With r²SCAN, we obtain for Ni14MoGe (space group P4/mmm) a density of states within about 0.4 eV of the Fermi level of 1.011 states/eV per atom, a spin polarisation near the Fermi level of -54.20 % and a largest spin moment on one atom of 0.899 μB.